Computed values

r2SCAN+rVV10 predicts that the ligand transfer F* + Al(CH3)3 → CH3* + AlF(CH3)2, which hands CH3 to a top Al atom (originally bonded to 5 F; already with 2 CH3 in place of as many F) on fivefold-coordinated site on the α-AlF$_3$ (01$\bar{1}$2) surface (1.92 nm² cell) (remark: the reference surface relaxed to a lower form; the saddle covers only part of the step) has a net Bader charge on the reacting F atom at the saddle point of -0.91 e and a net Bader charge on the reacting C atom at the saddle point of -0.84 e. r2SCAN+rVV10 predicts that the etch step *AuF + *F → AuF2(g) (the Au is an adatom, and takes F from the terrace) on Au(111) with 0.9 F/nm² on the terrace (1.16 nm² cell) has a net Bader charge on the reacting F atom at the saddle point of -0.65 e.